We ran TASK on an In vacancy plus 2 extra H atoms near the interface between (001)-oriented bixbyite In2O3 and an amorphous Al2O3 overlayer (3.7 Å from interface 1, on the bixbyite In2O3 side) (remark: one site in one model; the same calculation in HSE06 missed its lab check) and found that its +2/0 transition level above the VBM of bixbyite In2O3 is 0.04 eV, its +2/-1 transition level above the VBM of bixbyite In2O3 is 0.11 eV and its 0/-1 transition level above the VBM of bixbyite In2O3 is 0.25 eV.